{"formula": "methyl-functionalized amorphous SiO2 (model of SiOCH) with 2.8 Si-CH3/nm² and 1.4 OH/nm²", "case": "pentakis(dimethylamido)tantalum adsorbed on a full inhibitor layer of acetic acid (bound by AcOH + OH* → C2H3O2* + H2O; 0.7 per nm²), slab cell with a surface area of 1.45 nm²", "xc": "optB88-vdW//r²SCAN+rVV10", "remark": "not checked against measurements; one patch of a glass that a learned potential made; the slab may have a lower form", "molecular adsorption energy (negative if bound) [eV]": -0.93}
{"formula": "amorphous Si3N4 with 4.3 NH2 and 4.3 NH per nm²", "case": "MoO2Cl2 adsorbed on a full inhibitor layer of methanesulfonic acid (bound by MeSO3H + NH2* → CH3SO3* + NH3; 3.4 per nm²), less one molecule per cell,, 1.16 nm² cell", "xc": "ωB97M-V//r²SCAN+rVV10", "remark": "not checked against measurements; one patch of a glass that a learned potential made; the slab has a lower form", "molecular adsorption energy (negative if bound) [eV]": -1.05}